m-HfO2, Zr-Sn pair (Zr_Hf–Sn_Hf), charge -2, atom: O with 1 Zr at 1.98 Å, 1 Hf at 2.08 Å and 1 Sn at 2.17 Å, 2.0 Å from the defect by r2SCAN meta-GGA -> net Bader charge on O in the ground state -1.29 e, defect-induced change in the Bader charge on oxygen 0.00 e
CH3OH(ads) → CH3O(ads) + H(ads) on Mo(110) at a N(CH3)2 precoverage of 4.5 nm⁻², 1.12 nm² cell by optB88-vdW//rev-vdW-DF2 (remark: the same calculation in rev-vdW-DF2 missed its lab check on clean surfaces' barriers; the layer rearranges into a higher form than its reference, and a lower one may exist; it binds differently on the clean surface) -> ΔE_TS relative to the clean surface (gas-phase reference for both) 0.48 eV
reaction Rh(acac)3* → Rh(acac)2* + acac* on Rh(111) precovered with 0.6 acac per nm², 1.57 nm² cell, acac: acetylacetonate by harmonic transition-state theory on rev-vdW-DF2 (remark: this method missed its lab check on clean surfaces' barriers; an earlier saddle may be higher; may be too fast, as any rise to the separated fragments isn't counted) -> log₁₀ of the forward rate constant k_f (s⁻¹) at 200 °C -2.3, log₁₀ of the forward rate constant k_f (s⁻¹) at 300 °C 0.5, log₁₀ of the forward rate constant k_f (s⁻¹) at 400 °C 2.5
(101) face of alpha-cristobalite SiO2 carrying 4.9 hydroxyls per square nanometre as single silanols, Cl atom (in Cl3HOV; bonded to V; one of 2 alike) of the adsorbed product of the step O-H* + VOCl3 → O-VCl3(OH)*, coverage 0.61 per nm² by r2SCAN on r2SCAN+rVV10 geometries (remark: the product may have lower forms) -> net Bader charge of the chlorine atom in the ground state -0.41 e, QTAIM charge of Cl in the presence of the core hole, including the hole's charge 0.12 e, increase in the adsorbate's Bader electron population with the core hole (an overestimate of the charge transfer) 0.19, full span of initial-state Cl 2p3/2 XPS shifts within the set of like atoms (highest − lowest) 0.18 eV